Crystal	Space group	Method	Result
K2CaZnAs2	Ibam	r2SCAN+rVV10 shifted to the HSE06 gap	refractive index extrapolated to infinite wavelength 2.65; ε_inf 7.01; real part of the complex refractive index at 589 nm 3.23; optical birefringence (λ → ∞) 0.192; 589 nm birefringence 0.178; absorption threshold for vertical transitions at α = 1 μm⁻¹ 1.93 eV
SrCu2F8	I-4	r2SCAN shifted to the HSE06 gap	refractive index extrapolated to infinite wavelength 1.67; ε_inf 2.80; real part of the complex refractive index at 589 nm 1.72; optical birefringence (λ → ∞) 0.212; 589 nm birefringence 0.240; Abbe number Vd 20
Cr3Sb(PO4)6	No. 1	r2SCAN+U shifted to the HSE06 gap	refractive index extrapolated to infinite wavelength 2.57; ε_inf 6.58; real part of the complex refractive index at 589 nm 1.74; optical birefringence (λ → ∞) 0.352; 589 nm birefringence 0.809; absorption threshold for vertical transitions at α = 1 μm⁻¹ 1.16 eV
Cs3NaU3Se8	No. 166	r2SCAN+rVV10 shifted to the HSE06 gap	refractive index extrapolated to infinite wavelength 2.30; ε_inf 5.31; real part of the complex refractive index at 589 nm 2.72; optical birefringence (λ → ∞) 0.343; 589 nm birefringence 0.817; absorption threshold for vertical transitions at α = 1 μm⁻¹ 2.34 eV
KAg5Cl8	No. 2	r2SCAN+rVV10 shifted to the HSE06 gap	refractive index extrapolated to infinite wavelength 4.14; ε_inf 17.1; real part of the complex refractive index at 589 nm 1.21; optical birefringence (λ → ∞) 2.568; 589 nm birefringence 1.345; absorption threshold for vertical transitions at α = 1 μm⁻¹ 0.61 eV
Ba2CdBiSb	Cmc21	r2SCAN+rVV10 shifted to the HSE06 gap	refractive index extrapolated to infinite wavelength 3.35; ε_inf 11.2; real part of the complex refractive index at 589 nm 4.18; optical birefringence (λ → ∞) 0.047; 589 nm birefringence 0.265; absorption threshold for vertical transitions at α = 1 μm⁻¹ 0.97 eV
Rb3Bi2PuTe6	C2/m	r2SCAN+rVV10 shifted to the HSE06 gap	refractive index extrapolated to infinite wavelength 2.69; ε_inf 7.24; real part of the complex refractive index at 589 nm 2.96; optical birefringence (λ → ∞) 0.250; 589 nm birefringence 0.370; absorption threshold for vertical transitions at α = 1 μm⁻¹ 2.85 eV
Ba3Al2N4	No. 52	r2SCAN shifted to the HSE06 gap	refractive index extrapolated to infinite wavelength 2.37; ε_inf 5.62; real part of the complex refractive index at 589 nm 2.51; optical birefringence (λ → ∞) 0.046; 589 nm birefringence 0.059; absorption threshold for vertical transitions at α = 1 μm⁻¹ 3.01 eV
Cs2SrPbF6	No. 225	r2SCAN shifted to the HSE06 gap with spin–orbit coupling	refractive index extrapolated to infinite wavelength 1.58; ε_inf 2.48; real part of the complex refractive index at 589 nm 1.59; Abbe number Vd 44; absorption threshold for vertical transitions at α = 1 μm⁻¹ 5.69 eV; theoretical E_onset − Eg 0.06 eV
C15H18N4	P-1	r2SCAN+rVV10 shifted to the HSE06 gap	refractive index extrapolated to infinite wavelength 2.01; ε_inf 4.03; real part of the complex refractive index at 589 nm 2.52; optical birefringence (λ → ∞) 0.985; 589 nm birefringence 2.040; absorption threshold for vertical transitions at α = 1 μm⁻¹ 2.34 eV
olivine-type NaTbGeO4	-	r2SCAN shifted to the HSE06 gap	refractive index extrapolated to infinite wavelength 1.72; ε_inf 2.97; real part of the complex refractive index at 589 nm 1.75; optical birefringence (λ → ∞) 0.028; 589 nm birefringence 0.029; Abbe number Vd 50
La2CuP2O	No. 12	r2SCAN shifted to the HSE06 gap	refractive index extrapolated to infinite wavelength 3.60; ε_inf 13.0; real part of the complex refractive index at 589 nm 3.29; optical birefringence (λ → ∞) 0.753; 589 nm birefringence 0.622; absorption threshold for vertical transitions at α = 1 μm⁻¹ 0.49 eV
RbK3Ru2O8	P-3m1	r2SCAN shifted to the HSE06 gap	refractive index extrapolated to infinite wavelength 1.82; ε_inf 3.33; real part of the complex refractive index at 589 nm 1.90; optical birefringence (λ → ∞) 0.054; 589 nm birefringence 0.053; absorption threshold for vertical transitions at α = 1 μm⁻¹ 2.67 eV
FrClF3	I4/mmm	r2SCAN shifted to the HSE06 gap	refractive index extrapolated to infinite wavelength 1.70; ε_inf 2.89; real part of the complex refractive index at 589 nm 1.74; optical birefringence (λ → ∞) 0.052; 589 nm birefringence 0.068; Abbe number Vd 26
Na2PuSbS4	P2/m	r2SCAN shifted to the HSE06 gap	refractive index extrapolated to infinite wavelength 2.55; ε_inf 6.52; real part of the complex refractive index at 589 nm 2.77; optical birefringence (λ → ∞) 0.270; 589 nm birefringence 0.379; absorption threshold for vertical transitions at α = 1 μm⁻¹ 2.34 eV
CdGeI4	No. 12	r2SCAN+rVV10 shifted to the HSE06 gap	refractive index extrapolated to infinite wavelength 2.52; ε_inf 6.33; real part of the complex refractive index at 589 nm 2.73; optical birefringence (λ → ∞) 0.083; 589 nm birefringence 0.126; Abbe number Vd 8.7
Tl2SnCl2F2	No. 139	r2SCAN+rVV10 shifted to the HSE06 gap	refractive index extrapolated to infinite wavelength 2.16; ε_inf 4.66; real part of the complex refractive index at 589 nm 2.33; optical birefringence (λ → ∞) 0.188; 589 nm birefringence 0.223; absorption threshold for vertical transitions at α = 1 μm⁻¹ 2.67 eV
Li2VO(P2O7)	No. 14	r2SCAN+U shifted to the HSE06 gap	refractive index extrapolated to infinite wavelength 1.70; ε_inf 2.88; real part of the complex refractive index at 589 nm 1.72; optical birefringence (λ → ∞) 0.068; 589 nm birefringence 0.075; Abbe number Vd 49
Cs3AgCa2F9	No. 12	r2SCAN shifted to the HSE06 gap	refractive index extrapolated to infinite wavelength 1.55; ε_inf 2.40; real part of the complex refractive index at 589 nm 1.57; optical birefringence (λ → ∞) 0.036; 589 nm birefringence 0.040; absorption threshold for vertical transitions at α = 1 μm⁻¹ 4.31 eV
Ba2CrCl6	No. 14	r2SCAN+U+rVV10 shifted to the HSE06 gap	refractive index extrapolated to infinite wavelength 1.74; ε_inf 3.03; real part of the complex refractive index at 589 nm 1.76; optical birefringence (λ → ∞) 0.029; 589 nm birefringence 0.030; Abbe number Vd 46
Cs2SrPbBr6	No. 123	r2SCAN+rVV10 shifted to the HSE06 gap	refractive index extrapolated to infinite wavelength 1.86; ε_inf 3.47; real part of the complex refractive index at 589 nm 1.95; optical birefringence (λ → ∞) 0.071; 589 nm birefringence 0.126; Abbe number Vd 9.9
Ge3As2Te6	R-3m	r2SCAN+rVV10 shifted to the HSE06 gap	refractive index extrapolated to infinite wavelength 8.04; ε_inf 64.7; real part of the complex refractive index at 589 nm 4.45; optical birefringence (λ → ∞) 0.722; 589 nm birefringence 0.047; absorption threshold for vertical transitions at α = 1 μm⁻¹ 0.55 eV
AgZnGaS3	No. 8	r2SCAN shifted to the HSE06 gap	refractive index extrapolated to infinite wavelength 2.40; ε_inf 5.74; real part of the complex refractive index at 589 nm 2.57; optical birefringence (λ → ∞) 0.061; 589 nm birefringence 0.025; absorption threshold for vertical transitions at α = 1 μm⁻¹ 2.21 eV
Cs4RbNaSb2	P-6m2	r2SCAN+rVV10 shifted to the HSE06 gap	refractive index extrapolated to infinite wavelength 2.61; ε_inf 6.83; real part of the complex refractive index at 589 nm 3.17; optical birefringence (λ → ∞) 0.040; 589 nm birefringence 0.062; absorption threshold for vertical transitions at α = 1 μm⁻¹ 1.18 eV
Fr2Ag2ZrTe4	C222	r2SCAN+rVV10 shifted to the HSE06 gap	refractive index extrapolated to infinite wavelength 2.50; ε_inf 6.26; real part of the complex refractive index at 589 nm 2.80; optical birefringence (λ → ∞) 0.046; 589 nm birefringence 0.067; absorption threshold for vertical transitions at α = 1 μm⁻¹ 2.55 eV
Cs3CeSc2Te6	C2/m	r2SCAN+rVV10 shifted to the HSE06 gap	refractive index extrapolated to infinite wavelength 2.42; ε_inf 5.87; real part of the complex refractive index at 589 nm 2.64; optical birefringence (λ → ∞) 0.127; 589 nm birefringence 0.207; absorption threshold for vertical transitions at α = 1 μm⁻¹ 2.99 eV
Tl2FeCrF6	No. 139	r2SCAN+U shifted to the HSE06 gap	refractive index extrapolated to infinite wavelength 1.80; ε_inf 3.25; real part of the complex refractive index at 589 nm 1.84; optical birefringence (λ → ∞) 0.010; 589 nm birefringence 0.018; absorption threshold for vertical transitions at α = 1 μm⁻¹ 3.33 eV
C12H9AgN4O3	P-1	r2SCAN+rVV10 shifted to the HSE06 gap	refractive index extrapolated to infinite wavelength 1.87; ε_inf 3.48; real part of the complex refractive index at 589 nm 1.93; optical birefringence (λ → ∞) 0.429; 589 nm birefringence 0.511; Abbe number Vd 16
HgGeSe	No. 156	r2SCAN+rVV10 shifted to the HSE06 gap	refractive index extrapolated to infinite wavelength 3.39; ε_inf 11.5; real part of the complex refractive index at 589 nm 4.70; optical birefringence (λ → ∞) 0.081; 589 nm birefringence 0.379; absorption threshold for vertical transitions at α = 1 μm⁻¹ 1.55 eV
Li5NCl2	R-3m	r2SCAN shifted to the HSE06 gap	refractive index extrapolated to infinite wavelength 1.84; ε_inf 3.39; real part of the complex refractive index at 589 nm 1.90; optical birefringence (λ → ∞) 0.026; 589 nm birefringence 0.020; Abbe number Vd 18
Rb3Sc(PO4)2	No. 164	r2SCAN shifted to the HSE06 gap	refractive index extrapolated to infinite wavelength 1.64; ε_inf 2.69; real part of the complex refractive index at 589 nm 1.66; optical birefringence (λ → ∞) 0.020; 589 nm birefringence 0.021; Abbe number Vd 61
C6H8B2O4	No. 2	r2SCAN+rVV10 shifted to the HSE06 gap	refractive index extrapolated to infinite wavelength 1.76; ε_inf 3.11; real part of the complex refractive index at 589 nm 1.81; optical birefringence (λ → ∞) 0.389; 589 nm birefringence 0.442; Abbe number Vd 21